First-principles data

We ran r²SCAN on orthorhombic Ga1 Ir1 Tb1 (space group #62) and found that its shear modulus is 34 GPa and its modulus of elasticity in tension is 94 GPa.